Simulation summary

Task: estimate the r2SCAN+rVV10 result for YAg3Cl6 [R-3].
Answer: magnetic moment 0.00 μB per atom

Task: estimate the r2SCAN result for tetragonal NpCl4 [I41/amd, #141].
Answer: magnetic moment 0.60 μB per atom

Q: What does r2SCAN+rVV10 give for orthorhombic Cu2ZnTe3 [Imm2, #44]?
A: The magnetic moment is 0.00 μB per atom.

Q: What does r2SCAN+rVV10 give for trigonal BiPoI [P3m1, #156]?
A: The magnetic moment is 0.00 μB per atom.

Q: What does r2SCAN+U+rVV10 give for MnF2 [P-31m]?
A: The magnetic moment is 0.56 μB per atom.

Q: What does PBE give for cryolite-type K3YF6 [P21/c, #14]?
A: The magnetic moment is 0.00 μB per atom.

Q: What does PBEsol give for orthorhombic KCuThS3 [Cmcm, #63]?
A: The magnetic moment is 0.00 μB per atom.

Task: estimate the r2SCAN result for tetragonal Rb3Pd4F12 [P4/mmm, #123].
Answer: magnetic moment 0.00 μB per atom

Q: What does r2SCAN+rVV10 give for orthorhombic PtBr2 [Pnnm, #58]?
A: The magnetic moment is 0.00 μB per atom.

Task: estimate the r2SCAN result for hexagonal Li2Gd2GaGe [P-6m2, #187].
Answer: magnetic moment 2.52 μB per atom

Q: What does r2SCAN give for rhombohedral Cs3Ag3P2 [R-3m, #166]?
A: The magnetic moment is 0.00 μB per atom.

Task: estimate the HSE06+D3 result for tetragonal BiZnO2Cl [P4mm, #99].
Answer: magnetic moment 0.00 μB per atom